B20 CoSi (001) surface, 4.4 Å film
functional: DFT (PBE)
remark: doubtful: it includes the strain energy of another functional's geometry
surface energy: 1.86 J/m2

orthorhombic Pd1 Pt1 S2 (110) surface (Pmm2), 15.1 Å film
functional: PET-OMAD-S (machine-learned potential)
surface energy: 0.88 J/m2

fcc Zr (001) surface, 11.2 Å film
functional: DFT-LDA
remark: doubtful: it includes the strain energy of another functional's geometry
surface energy: 1.64 J/m2
measured: Zr (α (hcp), P63/mmc): mean surface energy = 1.9 J/m²

orthorhombic Al4 Ni3 Pt1 (100) surface (Cmmm), 11.6 Å film
functional: DFT (PBEsol)
surface energy: 2.35 J/m2

trigonal As1 In2 P1 (11-20) surface (P3m1), 6.4 Å film
functional: PET-OMat-S (machine-learned potential)
surface energy: 0.47 J/m2

trigonal Au1 Ni1 Sn2 (11-20) surface (P-3m1), 6.3 Å film
functional: r2SCAN meta-GGA
remark: doubtful: it includes the strain energy of another functional's geometry
surface energy: 0.97 J/m2

cubic Al12 Nb1 (001) surface (Im-3), 11.4 Å film
functional: PET-OMAD-S (machine-learned potential)
surface energy: 1.25 J/m2

Mn2AlB2 MAB phase (100) surface, 10.1 Å film
functional: SevenNet-l3i5 (machine-learned potential)
surface energy: 2.66 J/m2

chalcopyrite AgGaS2 (110) surface (I-42d), 10.0 Å film
functional: r2SCAN meta-GGA
remark: doubtful: it includes the strain energy of another functional's geometry
surface energy: 0.45 J/m2

orthorhombic Nb1 O5 Ta1 (100) surface (Pmn2_1), 7.7 Å film
functional: DFT (PBEsol)
surface energy: 0.68 J/m2

Al3Ni2 (R-3m), (10-11) surface, 4.7 Å film
functional: PET-OMat-S (machine-learned potential)
surface energy: 1.46 J/m2

half-Heusler LuAuSn (110) surface, 7.0 Å film
functional: PET-MAD-S 1.6 (machine-learned potential)
surface energy: 1.36 J/m2

orthorhombic Co1 Fe1 (100) surface (Cmmm), 6.9 Å film
functional: LDA (VWN)
remark: doubtful: it includes the strain energy of another functional's geometry
surface energy: 3.16 J/m2

monoclinic In3 Sn2 (110) surface (C2/m), 13.8 Å film
functional: DFT (PBE)
surface energy: 0.31 J/m2

trigonal As2 Ga3 P1 (11-20) surface (P3m1), 9.9 Å film
functional: DFT (PBE)
remark: doubtful: it includes the strain energy of another functional's geometry
surface energy: 0.63 J/m2

orthorhombic Hf1 Pt1 Si1 (010) surface (Pnma), 7.7 Å film
functional: PET-OMAD-S (machine-learned potential)
surface energy: 2.33 J/m2

PtCu2 (P-3m1), (11-20) surface, 6.7 Å film
functional: DFT (PBEsol)
remark: doubtful: it includes the strain energy of another functional's geometry
surface energy: 2.22 J/m2

orthorhombic Ni3 Sn1 (100) surface (Pmmn), 8.5 Å film
functional: DFT (PBE)
surface energy: 1.38 J/m2

orthorhombic Ta1 W1 (010) surface (Cmmm), 13.8 Å film
functional: DFT (PBE)
surface energy: 2.73 J/m2

tetragonal Ca1 O6 Sr1 Ti2 (100) surface (I-42m), 8.2 Å film
functional: rigid-ion Morse (force field)
surface energy: 1.56 J/m2

ZB GaAs (110) surface, 22.4 Å film
functional: PBE+D3(BJ)
remark: doubtful: it includes the strain energy of another functional's geometry
surface energy: 0.82 J/m2
measured: surface energy = 0.86 J/m² (zinc-blende, (110) face)

monoclinic S3 Sc2 (010) surface (C2/m), 21.9 Å film
functional: vdW-DF-cx
remark: doubtful: it includes the strain energy of another functional's geometry
surface energy: 0.76 J/m2

monoclinic As2 Ni1 (001) surface (C2/c), 5.2 Å film
functional: DFT (PBEsol)
surface energy: 1.18 J/m2

tetragonal O4 Ti1 W1 (100) surface (I-4m2), 3.9 Å film
functional: PET-OMAD-S (machine-learned potential)
surface energy: 0.87 J/m2

rhombohedral perovskite BiAlO3 (11-20) surface, 5.4 Å film
functional: r2SCAN meta-GGA
surface energy: 0.94 J/m2

orthorhombic B2 Co1 Mn1 (100) surface (Pmn2_1), 9.0 Å film
functional: SevenNet-0 (machine-learned potential)
surface energy: 2.49 J/m2

zinc-blende InSb (F-43m), (110) surface, 13.9 Å film
functional: SCAN
remark: doubtful: it includes the strain energy of another functional's geometry
surface energy: 0.45 J/m2

monoclinic Pb1 S2 Zn1 (010) surface (Cm), 3.7 Å film
functional: DFT-LDA
remark: doubtful: it includes the strain energy of another functional's geometry
surface energy: 0.18 J/m2

C11b MoSi2 (001) surface, 7.8 Å film
functional: DFT (PBE)
remark: doubtful: it includes the strain energy of another functional's geometry
surface energy: 2.30 J/m2

tetragonal As3 In5 Sb2 (100) surface (I-4m2), 8.9 Å film
functional: r2SCAN meta-GGA
surface energy: 0.49 J/m2

trigonal Hg3 S1 Se1 Te1 (11-20) surface (P3m1), 8.9 Å film
functional: PBE+D3(BJ)
remark: doubtful: it includes the strain energy of another functional's geometry
surface energy: 0.24 J/m2

trigonal Ag2 F1 (11-20) surface (P-3m1), 4.3 Å film
functional: PET-MAD-S 1.6 (machine-learned potential)
surface energy: 0.78 J/m2